DFT results

| Formula | Space group | System | Functional | Result |
|---|---|---|---|---|
| Cd2 Ga2 Se5 | P2_1 | - | r2SCAN meta-GGA | net magnetization 0.00 μ_B/atom |
| C1 Sc4 Se3 | R-3m | - | r2SCAN meta-GGA | formation enthalpy -1.57 eV/atom |
| pyrochlore Y2Hf2O7(111) surface | Fd-3m | - | r2SCAN meta-GGA | surface formation energy 1.07 J/m2 |
| Ge1 O16 Sn7 | Immm | chromium substituting for tin (Cr_Sn) | the study of a defect (r2SCAN, against HSE06's band edges) | energy of formation of the defect with the Fermi energy at the gap centre, in the growth limit that favours it 0.50 eV |
| Ga1 Ge1 Ti6(0001) surface | P-6m2 | sites: 1 | RPA, on RPBE's structures | RPA adsorption energy of Cl -2.91 eV; RPA relative adsorption energy Ead(Cl) − Ead(OH) -0.18 eV |
| AgGeAsSe | R3m | (01-18) surface | RPBE | surface formation energy 0.16 J/m2 |
| Ca1 O9 V4 | P4/n | - | r2SCAN meta-GGA | bulk elastic modulus 66 GPa |
| Ba16 Cd1 I48 Mn7 | P-1 | - | r2SCAN+U+rVV10 | calculated band gap including spin-orbit coupling 3.00 eV |